TASK run on Fe substituting for In, with H added, near the a-HfO₂/a-In₂O₃ interface, in the amorphous In₂O₃, 3.0 Å away from interface 1 (remark: one site in one model; a metastable level in HSE06; the glass itself may hold the carrier; includes a wider rearrangement of the stack; involves a charge at which the stack's own anions bond to each other; not checked against measurements) finished: +3/+2 CTL referenced to the VBM of amorphous In₂O₃ = 0.75 eV